First-principles data

clean m-HfO₂(1̄11), one impact of a neutral 25 eV Kr atom, incidence along the normal, b = 1.69 Å to O at the top and b = 0.10 Å to Hf at depth 0.9 Å below the top, aimed 0.1 Å from the highest Hf atom, slab at 0 K by r2SCAN molecular dynamics (remark: the total energy wasn't well conserved; one trajectory, not a mean) -> maximum O recoil energy in the slab 3.12 eV, maximum Hf recoil energy in the slab 14.47 eV